Crystal  Space group  Case  measured  Method  Result
NaH  R3m  -  NaH (Fm-3m): refractive index = 1.47 (at 589 nm, 298 K)  PBEsol  lowest optical phonon at the zone centre (negative if imaginary) 97.24 cm⁻¹; mean electronic relative permittivity 3.257; long-wavelength refractive index (mean over directions) 1.805; birefringence (extraordinary less ordinary index) -0.004
ordered Cd0.6Zn0.4Te  I-4m2  -  -  Stillinger-Weber (force field)  elastic constant C44 21.56 GPa; Poisson's ratio (Hill average) 0.314; longitudinal speed of sound in a polycrystal 3.547 km/s; transverse speed of sound in a polycrystal 1.848 km/s; elastic Debye temperature 194.7 K
NiAuAl2  P3m1  -  -  r2SCAN  resistivity at 300 K 12.4 μΩ cm
AgSbF6  R-3  under 3 GPa  -  HISS  lowest optical phonon at the zone centre (negative if imaginary) 84.50 cm⁻¹
PbLaAgSeTe2  Cmcm  -  -  BLYP  volume 33.3 Å³ per atom
Cr8Al3C  P422  -  -  PBEsol+SOC  density of states within about 0.4 eV of the Fermi level 0.954 states/eV per atom
Mg4CuAl  I422  -  -  N12  density of states within about 0.2 eV of the Fermi level 0.401 states/eV per atom
CrRh4CuGa2  P4/mmm  under 10 GPa  -  PET-OMat-S (machine-learned potential)  highest zone-centre vibration of the computed cell 275.8 cm⁻¹